First-principles data

## Ta in the fcc-Cu Σ9(111)/(-1-15)[1-10] asymmetric tilt GB, Cu substitutional site, 1.2 Å off the boundary plane, 1 solute/1.00 nm²
DFT (r2SCAN) results
remark: this method missed its lab check
segregation energy ΔE_seg from a bulk Cu substitutional site (negative if bound): -0.33 eV